Simulation summary

face-centered cubic Co, Nb on a lattice site by RPBE => solute local moment -0.5 Bohr magnetons, change in total magnetic moment due to the defect -4.7 Bohr magnetons
Nb in Im-3m, Cr on Nb's site next to a vacancy of Nb, in the lowest form on its migration path by DFT-r2SCAN => solute local moment 2.6 Bohr magnetons, change in total magnetic moment due to the defect 2.3 Bohr magnetons